Simulation summary

As₄Ge₂HgMg (I4̄, tetragonal) (ε_[001] = +1.2%, uniaxial) was studied in PET-OMAD-S (machine-learned potential), where its lowest optical phonon at the zone centre (negative if imaginary) equals 31.11 cm⁻¹.
Within PET-OMAD-S (machine-learned potential), Ge₂La₂ScZr (Immm, orthorhombic) is found to have a lowest optical phonon at the zone centre (negative if imaginary) of 84.68 cm⁻¹.
NbTiSi (I4/mmm) was studied in PET-MAD-S 1.6 (machine-learned potential), where its lowest optical phonon at the zone centre (negative if imaginary) equals 129.0 cm⁻¹.
B19 IrMo (Pmma, orthorhombic) was studied in MACE-MPA-0 (machine-learned potential), where its lowest optical phonon at the zone centre (negative if imaginary) equals 104.3 cm⁻¹.
Within BEEF-vdW, CuO (P42/mmc) (on the lattice of AgO) is found to have a lowest optical phonon at the zone centre (negative if imaginary) of 88.93 cm⁻¹.
GaSiTa₆ (Pm3̄, cubic) was studied in HSE06, where its lowest optical phonon at the zone centre (negative if imaginary) equals -71.52 cm⁻¹.
Within MACE-MPA-0 (machine-learned potential), HfHgLaP₃ (P2₁/m, monoclinic) (lattice parameters set to LaHgHfAs₃ values) is found to have a lowest optical phonon at the zone centre (negative if imaginary) of 20.74 cm⁻¹.
NOTi₄ (P2/m, monoclinic) (lattice parameters set to Ti₄CO values) was studied in HSE06, where its lowest optical phonon at the zone centre (negative if imaginary) equals 168.4 cm⁻¹.
Within HSE06, AlHg₂NaS₄ (I4̄2m, tetragonal) is found to have a lowest optical phonon at the zone centre (negative if imaginary) of 23.58 cm⁻¹.
Within r2SCAN, Al₃Mn (Pm3̄m, cubic) (at 12 gigapascals) (remark: doubtful) is found to have a lowest optical phonon at the zone centre (negative if imaginary) of 253.9 cm⁻¹.
Within r2SCAN, Ba₂O₆SnTa (Fm3̄m, cubic) is found to have a lowest optical phonon at the zone centre (negative if imaginary) of -81.05 cm⁻¹.
Ba5P4 (Cmce) was studied in PBEsol, where its lowest optical phonon at the zone centre (negative if imaginary) equals 25.17 cm⁻¹.
Within r²SCAN+D3(BJ)-ATM, InKO₂ (P6₃/mmc, hexagonal) is found to have a lowest optical phonon at the zone centre (negative if imaginary) of 55.47 cm⁻¹, a mean electronic relative permittivity of 3.591, a long-wavelength refractive index (mean over directions) of 1.895 and a birefringence (extraordinary less ordinary index) of -0.161.
HfS₈Si₂Ti (I4̄m2, tetragonal) was studied in PBEsol, where its lowest optical phonon at the zone centre (negative if imaginary) equals -56.08 cm⁻¹.
Within PET-MAD-S 1.6 (machine-learned potential), SbTeY₂ (R3̄m, rhombohedral) is found to have a lowest optical phonon at the zone centre (negative if imaginary) of 104.4 cm⁻¹.
Within MACE-MPA-0+D3(BJ) (machine-learned potential), Cs2TlVSe4 (I-42m) (-1.5% uniaxial strain along [110]) is found to have a lowest optical phonon at the zone centre (negative if imaginary) of 26.11 cm⁻¹.
MgSnZn2Te4 (C2/m) was studied in PBEsol, where its lowest optical phonon at the zone centre (negative if imaginary) equals 53.94 cm⁻¹.
Within PET-MAD-S 1.6 (machine-learned potential), BiFTe (P6₃mc, hexagonal) (under biaxial strain of -1% in the (0001) plane) is found to have a lowest optical phonon at the zone centre (negative if imaginary) of 12.60 cm⁻¹.
Within rVV10, Hf₂Te₆Ti (P3̄m1, trigonal) (under biaxial strain of +2% in the (0001) plane) is found to have a lowest optical phonon at the zone centre (negative if imaginary) of 18.47 cm⁻¹.
Within SevenNet-0 (machine-learned potential), InSnSb (P3m1) (-0.75% uniaxial strain along [0001]) is found to have a lowest optical phonon at the zone centre (negative if imaginary) of 63.43 cm⁻¹.
Cl₂Fe₂OS₂Sr₂ (I4/mmm, tetragonal) (ε_[001] = -1%, uniaxial) was studied in r2SCAN, where its lowest optical phonon at the zone centre (negative if imaginary) equals 61.91 cm⁻¹.
Ag₄CaCdS₄ (C2/m, monoclinic) was studied in PBEsol, where its lowest optical phonon at the zone centre (negative if imaginary) equals 31.24 cm⁻¹.
Zr4SiSn (I422) was studied in PET-OMat-S (machine-learned potential), where its lowest optical phonon at the zone centre (negative if imaginary) equals 100.6 cm⁻¹.
Within PET-OMAD-S (machine-learned potential), RbLi2Bi (Fm-3m) is found to have a lowest optical phonon at the zone centre (negative if imaginary) of 78.53 cm⁻¹.
Within r2SCAN, CrTi₄ (I4/m, tetragonal) (lattice parameters set to V₄Cr values) is found to have a lowest optical phonon at the zone centre (negative if imaginary) of 75.18 cm⁻¹.
Cu₄Ni (I4/m, tetragonal) was studied in r2SCAN, where its lowest optical phonon at the zone centre (negative if imaginary) equals 168.3 cm⁻¹.
AuRuZnZr (I4̄m2, tetragonal) was studied in PBEsol, where its lowest optical phonon at the zone centre (negative if imaginary) equals 117.8 cm⁻¹, its resistivity from phonons at 300 K (in the basal plane) equals 37.17 μΩ cm, its resistivity from phonons at 300 K (along c) equals 6.791 μΩ cm, its electron-phonon coupling constant λ equals 0.266 and its electrons' mean free path at 300 K equals 9.633 nm.
Within SevenNet-l3i5 (machine-learned potential), Ge₂HgNiY (I4̄m2, tetragonal) (lattice parameters set to YNiHgSi₂ values) is found to have a lowest optical phonon at the zone centre (negative if imaginary) of -40.51 cm⁻¹.
Rh7Ga (Fm-3m) was studied in PBEsol, where its lowest optical phonon at the zone centre (negative if imaginary) equals 113.2 cm⁻¹.
Cu₂GeMgSe₄ (I4̄2m, tetragonal) (ε_[001] = -1.5%, uniaxial) was studied in PBEsol, where its lowest optical phonon at the zone centre (negative if imaginary) equals 50.20 cm⁻¹.
Within optB88-vdW, Ge₂Nb (I4/mmm, tetragonal) is found to have a lowest optical phonon at the zone centre (negative if imaginary) of 137.6 cm⁻¹.
Within SevenNet-0 (machine-learned potential), HfIr₂Sc₃ (Fmm2, orthorhombic) (lattice parameters set to HfSc₃Co₂ values) is found to have a lowest optical phonon at the zone centre (negative if imaginary) of 43.77 cm⁻¹.